DFT results

Task: estimate the r2SCAN result for a neutral Cu monovacancy in RuCuAl3 (I4mm) (25-atom cell, from the pure elements).
Answer: formation enthalpy 0.75 eV

Q: What does PBEsol give for a neutral Mn monovacancy (site 2 of 2) in Na2MnSiSe4 (P-4) (32-atom cell, from the pure elements)?
A: The formation enthalpy is 0.98 eV.

Task: estimate the OFR2 result for neutral O in an interstitial position in Sc4TeSe3 (Pmmm) (32-atom cell, from the pure elements) (remark: doubtful: it includes the strain energy of another functional's geometry).
Answer: formation enthalpy -4.34 eV

Q: What does LDA give for a neutral Li vacancy in Rb2LiRhH6 (P-3m1) (60-atom cell, from the pure elements) (remark: doubtful: it includes the strain energy of another functional's geometry)?
A: The formation enthalpy is 3.66 eV.